{"compound": "orthorhombic Sr₂PdGe", "space_group": "No. 38", "method": "DFT-r2SCAN", "nearest-neighbour bond length d(Pd–Ge) [angstrom]": 2.51, "nearest-neighbour bond length d(Sr–Ge) [angstrom]": 3.14, "nearest-neighbour bond length d(Sr–Pd) [angstrom]": 3.15}
{"compound": "monoclinic K₃TlNp₂Te₆", "space_group": "No. 12", "method": "r²SCAN+rVV10", "nearest-neighbour bond length d(Np–Te) [angstrom]": 3.09, "nearest-neighbour bond length d(Tl–Te) [angstrom]": 3.31, "nearest-neighbour bond length d(K–Te) [angstrom]": 3.39}
{"compound": "trigonal KNiFeF₆", "space_group": "No. 149", "method": "r²SCAN+U", "nearest-neighbour bond length d(Fe–F) [angstrom]": 1.95, "nearest-neighbour bond length d(Ni–F) [angstrom]": 2.01, "nearest-neighbour bond length d(K–F) [angstrom]": 2.66}
{"compound": "rhombohedral BaSr(SeO₄)₂", "space_group": "No. 148", "method": "DFT-r2SCAN", "nearest-neighbour bond length d(Se–O) [angstrom]": 1.65, "nearest-neighbour bond length d(Sr–O) [angstrom]": 2.55, "nearest-neighbour bond length d(Ba–O) [angstrom]": 2.92}
{"compound": "orthorhombic Cu₂Zn₃", "space_group": "No. 74", "method": "DFT-r2SCAN", "nearest-neighbour bond length d(Cu–Zn) [angstrom]": 2.50}
{"compound": "Au5Zn4Bi", "space_group": "P4/mmm", "method": "DFT-r2SCAN", "nearest-neighbour bond length d(Au–Zn) [angstrom]": 2.69, "Bi–Bi nearest-neighbor distance [angstrom]": 3.21}
{"compound": "orthorhombic Zr₃NiC", "space_group": "No. 63", "method": "DFT-r2SCAN", "nearest-neighbour bond length d(Zr–C) [angstrom]": 2.30, "nearest-neighbour bond length d(Zr–Ni) [angstrom]": 2.65}
{"compound": "trigonal RaRuTeO₆", "space_group": "No. 149", "method": "DFT-r2SCAN", "nearest-neighbour bond length d(Te–O) [angstrom]": 1.95, "nearest-neighbour bond length d(Ru–O) [angstrom]": 2.00, "nearest-neighbour bond length d(Ra–O) [angstrom]": 2.78}
{"compound": "orthorhombic KCePuS₄", "space_group": "No. 74", "method": "r²SCAN+rVV10", "nearest-neighbour bond length d(Pu–S) [angstrom]": 2.74, "nearest-neighbour bond length d(Ce–S) [angstrom]": 2.80, "nearest-neighbour bond length d(K–S) [angstrom]": 2.97}
{"compound": "rhombohedral La₄MgAl₂", "space_group": "No. 166", "method": "DFT-r2SCAN", "nearest-neighbour bond length d(La–Al) [angstrom]": 3.17, "nearest-neighbour bond length d(La–Mg) [angstrom]": 3.39}
{"compound": "Ca6Ag2Zn", "space_group": "Fmmm", "method": "DFT-r2SCAN", "nearest-neighbour bond length d(Ca–Ag) [angstrom]": 3.16, "nearest-neighbour bond length d(Ca–Zn) [angstrom]": 3.17}
{"compound": "orthorhombic ScRuSi₂", "space_group": "No. 62", "method": "DFT-r2SCAN", "nearest-neighbour bond length d(Ru–Si) [angstrom]": 2.37, "nearest-neighbour bond length d(Sc–Si) [angstrom]": 2.77}